First-principles data

DFT-HSE06 run on Rb₃HS (P-1) finished: theoretical least direct gap = 3.83 eV, theoretical band gap with spin-orbit coupling = 3.71 eV
DFT-HSE06 run on CaY₆Se₈ (Fm-3m) finished: theoretical band gap = 0.00 eV